Within r²SCAN, Ag2 Yb1 (Imma, No. 74) is found to have a K<sub>0</sub> of 64 GPa.
Within r²SCAN, B1 Mo1 Ni2 (Pnma, No. 62) is found to have a K<sub>0</sub> of 287 GPa.